At the PBEsol level, SmAu₂Si₂ in I4/mmm, #139 shows a formation energy of -0.6 eV/atom.